Simulation summary

crystal & symmetry & case & method & result \\
\hline
Zr₂Co₂Zn & P4/mbm & start: r²SCAN & G0W0@r2SCAN & τ_e at 2 eV (G₀W₀) 5.6 fs; electron λ_inel (2 eV, G₀W₀) 1.2 nm; G0W0 hole lifetime at 2 eV 4.5 fs; inelastic scattering length of holes at 2 eV in the G0W0 approximation 0.5 nm; electron λ_inel (5 eV, G₀W₀) 0.5 nm \\
Hf2GaC & P63/mmc & - & G0W0@r2SCAN & τ_e at 2 eV (G₀W₀) 9.1 fs; electron λ_inel (2 eV, G₀W₀) 5.9 nm; electron λ_inel (5 eV, G₀W₀) 1.0 nm; G0W0 hole lifetime at 2 eV 5.5 fs; inelastic scattering length of holes at 2 eV in the G0W0 approximation 2.1 nm \\
Nb₃C₂ & C2/m & start: r²SCAN & G0W0@r2SCAN & τ_e at 2 eV (G₀W₀) 8.1 fs; electron λ_inel (2 eV, G₀W₀) 2.9 nm; G0W0 hole lifetime at 2 eV 6.2 fs; inelastic scattering length of holes at 2 eV in the G0W0 approximation 1.65 nm; electron λ_inel (5 eV, G₀W₀) 0.5 nm \\
Ca₂PtZn & Amm2 & - & G0W0@r2SCAN & τ_e at 2 eV (G₀W₀) 4.1 fs; electron λ_inel (2 eV, G₀W₀) 1.46 nm; electron λ_inel (5 eV, G₀W₀) 0.3 nm; G0W0 hole lifetime at 2 eV 5.1 fs; inelastic scattering length of holes at 2 eV in the G0W0 approximation 1.7 nm \\
La₄ZrN₄ & R3̄m & - & G0W0@r2SCAN & τ_e at 2 eV (G₀W₀) 4.8 fs; electron λ_inel (2 eV, G₀W₀) 0.8 nm; electron λ_inel (5 eV, G₀W₀) 0.3 nm \\
TlPb4Se5 & I4/mmm & - & G0W0@r2SCAN & τ_e at 2 eV (G₀W₀) 22.6 fs; electron λ_inel (2 eV, G₀W₀) 11.5 nm; electron λ_inel (5 eV, G₀W₀) 2.44 nm; G0W0 hole lifetime at 2 eV 4.9 fs; inelastic scattering length of holes at 2 eV in the G0W0 approximation 3.3 nm \\
Mg₆GaGe₂ & Immm & - & G0W0@r2SCAN & τ_e at 2 eV (G₀W₀) 9.9 fs; electron λ_inel (2 eV, G₀W₀) 8.5 nm; electron λ_inel (5 eV, G₀W₀) 2.7 nm; G0W0 hole lifetime at 2 eV 3.0 fs; inelastic scattering length of holes at 2 eV in the G0W0 approximation 1.8 nm \\
Sr₂Ru₃Ga & R3̄m & start: r²SCAN & G0W0@r2SCAN & τ_e at 2 eV (G₀W₀) 5.0 fs; electron λ_inel (2 eV, G₀W₀) 2.5 nm; G0W0 hole lifetime at 2 eV 2.6 fs; inelastic scattering length of holes at 2 eV in the G0W0 approximation 0.7 nm; electron λ_inel (5 eV, G₀W₀) 0.7 nm; hot-electron mean free path ratio (majority/minority spin) at 2 eV from one-shot GW 2.0 \\
Y₂AgHg & Fm3̄m & - & G0W0@r2SCAN & τ_e at 2 eV (G₀W₀) 3.6 fs; electron λ_inel (2 eV, G₀W₀) 1.7 nm; electron λ_inel (5 eV, G₀W₀) 0.4 nm; G0W0 hole lifetime at 2 eV 2.3 fs; inelastic scattering length of holes at 2 eV in the G0W0 approximation 1.9 nm \\
TiRh₃ & Pm3̄m & - & G0W0@r2SCAN & τ_e at 2 eV (G₀W₀) 11.7 fs; electron λ_inel (2 eV, G₀W₀) 3.2 nm; electron λ_inel (5 eV, G₀W₀) 1.1 nm; G0W0 hole lifetime at 2 eV 4.3 fs; inelastic scattering length of holes at 2 eV in the G0W0 approximation 1.3 nm \\
SrPd₂Zn₂ & I4/mmm & - & G0W0@r2SCAN & τ_e at 2 eV (G₀W₀) 6.6 fs; electron λ_inel (2 eV, G₀W₀) 4.5 nm; electron λ_inel (5 eV, G₀W₀) 0.9 nm; G0W0 hole lifetime at 2 eV 15.5 fs; inelastic scattering length of holes at 2 eV in the G0W0 approximation 3.6 nm \\
SrRh₂B₂ & Fddd & - & G0W0@r2SCAN & τ_e at 2 eV (G₀W₀) 9.5 fs; electron λ_inel (2 eV, G₀W₀) 4.0 nm; electron λ_inel (5 eV, G₀W₀) 1.2 nm; G0W0 hole lifetime at 2 eV 11.5 fs; inelastic scattering length of holes at 2 eV in the G0W0 approximation 2.1 nm \\
Ni₃In₂S₂ shandite & - & - & G0W0@r2SCAN & τ_e at 2 eV (G₀W₀) 5.2 fs; electron λ_inel (2 eV, G₀W₀) 2.9 nm; electron λ_inel (5 eV, G₀W₀) 1.2 nm; G0W0 hole lifetime at 2 eV 3.4 fs; inelastic scattering length of holes at 2 eV in the G0W0 approximation 0.35 nm \\
CaTi₂O₄ & Cmcm & start: r²SCAN & G0W0@r2SCAN & τ_e at 2 eV (G₀W₀) 1.5 fs; electron λ_inel (2 eV, G₀W₀) 0.1 nm; G0W0 hole lifetime at 2 eV 0.9 fs; inelastic scattering length of holes at 2 eV in the G0W0 approximation 0.2 nm; electron λ_inel (5 eV, G₀W₀) 0.2 nm \\
Pt2AuZn4 & Cmmm & - & G0W0@r2SCAN & τ_e at 2 eV (G₀W₀) 9.7 fs; electron λ_inel (2 eV, G₀W₀) 9.6 nm; electron λ_inel (5 eV, G₀W₀) 3.3 nm; G0W0 hole lifetime at 2 eV 13.3 fs; inelastic scattering length of holes at 2 eV in the G0W0 approximation 5.7 nm \\
CaNb2Tc3 & P4/mmm & start: r²SCAN & G0W0@r2SCAN & τ_e at 2 eV (G₀W₀) 9.4 fs; electron λ_inel (2 eV, G₀W₀) 2.3 nm; G0W0 hole lifetime at 2 eV 3.6 fs; inelastic scattering length of holes at 2 eV in the G0W0 approximation 0.99 nm; electron λ_inel (5 eV, G₀W₀) 0.8 nm \\
LaAgSi2 & Cmcm & - & G0W0@r2SCAN & τ_e at 2 eV (G₀W₀) 16.3 fs; electron λ_inel (2 eV, G₀W₀) 2.5 nm; electron λ_inel (5 eV, G₀W₀) 0.7 nm; G0W0 hole lifetime at 2 eV 10.0 fs; inelastic scattering length of holes at 2 eV in the G0W0 approximation 3.88 nm \\
Pd₄Ag₃ & Immm & - & G0W0@r2SCAN & τ_e at 2 eV (G₀W₀) 9.7 fs; electron λ_inel (2 eV, G₀W₀) 12.6 nm; electron λ_inel (5 eV, G₀W₀) 3.3 nm; G0W0 hole lifetime at 2 eV 1.9 fs; inelastic scattering length of holes at 2 eV in the G0W0 approximation 0.4 nm \\
Li₂Ag & P6/mmm & - & G0W0@r2SCAN & τ_e at 2 eV (G₀W₀) 3.1 fs; electron λ_inel (2 eV, G₀W₀) 3.3 nm; electron λ_inel (5 eV, G₀W₀) 1.0 nm; G0W0 hole lifetime at 2 eV 3.2 fs; inelastic scattering length of holes at 2 eV in the G0W0 approximation 2.8 nm \\
ZrAl₃C₃ & P6₃/mmc & start: r²SCAN & G0W0@r2SCAN & τ_e at 2 eV (G₀W₀) 5.0 fs; electron λ_inel (2 eV, G₀W₀) 2.3 nm; G0W0 hole lifetime at 2 eV 25.5 fs; inelastic scattering length of holes at 2 eV in the G0W0 approximation 8.3 nm; electron λ_inel (5 eV, G₀W₀) 1.3 nm \\
HfNb₃C₄ & Pm3̄m & - & G0W0@r2SCAN & τ_e at 2 eV (G₀W₀) 8.0 fs; electron λ_inel (2 eV, G₀W₀) 3.7 nm; electron λ_inel (5 eV, G₀W₀) 1.2 nm; G0W0 hole lifetime at 2 eV 12.9 fs; inelastic scattering length of holes at 2 eV in the G0W0 approximation 9.7 nm \\
V₃Ni & Pm3̄n & - & G0W0@r2SCAN & τ_e at 2 eV (G₀W₀) 3.8 fs; electron λ_inel (2 eV, G₀W₀) 0.8 nm; electron λ_inel (5 eV, G₀W₀) 0.5 nm; G0W0 hole lifetime at 2 eV 4.8 fs; inelastic scattering length of holes at 2 eV in the G0W0 approximation 0.8 nm \\
MgPd₂Si & Cmcm & - & G0W0@r2SCAN & τ_e at 2 eV (G₀W₀) 11.1 fs; electron λ_inel (2 eV, G₀W₀) 8.4 nm; electron λ_inel (5 eV, G₀W₀) 2.5 nm; G0W0 hole lifetime at 2 eV 12.7 fs; inelastic scattering length of holes at 2 eV in the G0W0 approximation 4.8 nm \\
Ti₄CN₃ & R3̄m & - & G0W0@r2SCAN & τ_e at 2 eV (G₀W₀) 3.6 fs; electron λ_inel (2 eV, G₀W₀) 0.8 nm; electron λ_inel (5 eV, G₀W₀) 0.3 nm; G0W0 hole lifetime at 2 eV 10.8 fs; inelastic scattering length of holes at 2 eV in the G0W0 approximation 5.7 nm \\
Sc2Co3Al & R-3m & - & G0W0@r2SCAN & τ_e at 2 eV (G₀W₀) 3.5 fs; electron λ_inel (2 eV, G₀W₀) 0.8 nm; electron λ_inel (5 eV, G₀W₀) 0.32 nm; G0W0 hole lifetime at 2 eV 4.5 fs; inelastic scattering length of holes at 2 eV in the G0W0 approximation 0.6 nm \\
MgV₄Os₅ & P4/mmm & - & G0W0@r2SCAN & τ_e at 2 eV (G₀W₀) 3.0 fs; electron λ_inel (2 eV, G₀W₀) 0.7 nm; electron λ_inel (5 eV, G₀W₀) 1.2 nm; G0W0 hole lifetime at 2 eV 13.4 fs; inelastic scattering length of holes at 2 eV in the G0W0 approximation 4.98 nm \\
Sc₂CoGa₈ & P4/mmm & start: r²SCAN & G0W0@r2SCAN & τ_e at 2 eV (G₀W₀) 12.1 fs; electron λ_inel (2 eV, G₀W₀) 4.3 nm; G0W0 hole lifetime at 2 eV 6.7 fs; inelastic scattering length of holes at 2 eV in the G0W0 approximation 2.5 nm; electron λ_inel (5 eV, G₀W₀) 1.0 nm \\
VWNi₆ & P4/mmm & start: r²SCAN & G0W0@r2SCAN & τ_e at 2 eV (G₀W₀) 3.6 fs; electron λ_inel (2 eV, G₀W₀) 1.3 nm; G0W0 hole lifetime at 2 eV 4.4 fs; inelastic scattering length of holes at 2 eV in the G0W0 approximation 0.8 nm; electron λ_inel (5 eV, G₀W₀) 1.1 nm \\
ScMg₂Ge₂ & P3̄m1 & - & G0W0@r2SCAN & τ_e at 2 eV (G₀W₀) 10.8 fs; electron λ_inel (2 eV, G₀W₀) 2.9 nm; electron λ_inel (5 eV, G₀W₀) 1.2 nm; G0W0 hole lifetime at 2 eV 2.5 fs; inelastic scattering length of holes at 2 eV in the G0W0 approximation 1.5 nm \\
Rh₂TiSn & I4/mmm & - & G0W0@r2SCAN & τ_e at 2 eV (G₀W₀) 3.6 fs; electron λ_inel (2 eV, G₀W₀) 1.6 nm; electron λ_inel (5 eV, G₀W₀) 1.2 nm; G0W0 hole lifetime at 2 eV 10.5 fs; inelastic scattering length of holes at 2 eV in the G0W0 approximation 3.07 nm \\
AuSi & P6₃/mmc & - & G0W0@r2SCAN & τ_e at 2 eV (G₀W₀) 8.7 fs; electron λ_inel (2 eV, G₀W₀) 10.9 nm; electron λ_inel (5 eV, G₀W₀) 2.1 nm; G0W0 hole lifetime at 2 eV 11.1 fs; inelastic scattering length of holes at 2 eV in the G0W0 approximation 9.2 nm \\
Pd₃Se₄ & C2/m & start: r²SCAN & G0W0@r2SCAN & τ_e at 2 eV (G₀W₀) 4.2 fs; electron λ_inel (2 eV, G₀W₀) 1.4 nm; G0W0 hole lifetime at 2 eV 4.8 fs; inelastic scattering length of holes at 2 eV in the G0W0 approximation 0.92 nm; electron λ_inel (5 eV, G₀W₀) 1.6 nm \\